{"compound": "monoclinic Au8Ag2InSn", "space_group": "C2/m", "method": "N12", "DOS within ~0.4 eV of EF [states/eV per atom]": 0.272, "mixing enthalpy with respect to C2/m Au4AgIn and C2/m Au4AgSn [meV atom⁻¹]": -0.228}
{"compound": "tetragonal ScPdAuAg", "space_group": "I-4m2", "system": "neutral Au antisite on the Sc site (Au_Sc), 32-atom supercell", "method": "r2SCAN+SOC", "DOS within ~0.4 eV of EF [states/eV per atom]": 0.404}
{"compound": "orthorhombic Mg4NiZn", "space_group": "Fmmm", "method": "r2SCAN+SOC", "DOS within ~0.4 eV of EF [states/eV per atom]": 0.389}
{"compound": "Ti2IrCo2PtAl2", "space_group": "P-4m2", "system": "neutral Ir vacancy, 32-atom cell", "method": "MS-B86bl", "DOS within ~0.4 eV of EF [states/eV per atom]": 0.326, "spin polarization near the Fermi level [%]": 79.01, "net magnetic moment of the simulation cell (spin only) [μB]": 9, "largest local magnetic moment (spin contribution) [μB]": 1.409}
{"compound": "tetragonal Hf2NbTe2", "space_group": "I4/mmm", "system": "neutral Te antisite on the Hf site (Te_Hf), 25-atom supercell", "method": "rev-vdW-DF2", "DOS within ~0.4 eV of EF [states/eV per atom]": 0.524}
{"compound": "monoclinic PdNb2Te6", "space_group": "C2/m", "method": "HISS", "DOS within ~0.4 eV of EF [states/eV per atom]": 0.196}
{"compound": "orthorhombic TaRh6Pt5", "space_group": "Cmmm", "method": "r2SCAN+SOC", "DOS within ~0.4 eV of EF [states/eV per atom]": 1.055}
{"compound": "Ti23PbAu8", "space_group": "I-4m2", "method": "GGA-PBEsol", "DOS within ~0.4 eV of EF [states/eV per atom]": 1.086}
{"compound": "tetragonal Be4B", "space_group": "P4/nmm", "system": "neutral vacant Be site (Va_Be) (11-fold site), 40-atom supercell", "method": "GGA-PBEsol", "DOS within ~0.4 eV of EF [states/eV per atom]": 0.112}
{"compound": "1T-TaS2", "system": "Cr-for-Ta substitution (Cr_Ta), dopant: Cr, 25%", "method": "LDA", "DOS within ~0.4 eV of EF [states/eV per atom]": 0.395, "spin polarization near the Fermi level [%]": -13.47, "net magnetic moment of the simulation cell (spin only) [μB]": 2.376, "largest local magnetic moment (spin contribution) [μB]": 2.232}
{"compound": "trigonal HfZr2PtTe8", "space_group": "P3m1", "system": "neutral vacant Zr site (Va_Zr) (site 1 of 2), 36-atom supercell", "method": "r2SCAN+D3(BJ)", "DOS within ~0.4 eV of EF [states/eV per atom]": 0.377}
{"compound": "Ta3B2", "space_group": "P4/mbm", "system": "Ag substituting for Ta (6-fold site), 1 in 24", "method": "GGA-PBEsol", "DOS within ~0.4 eV of EF [states/eV per atom]": 0.318}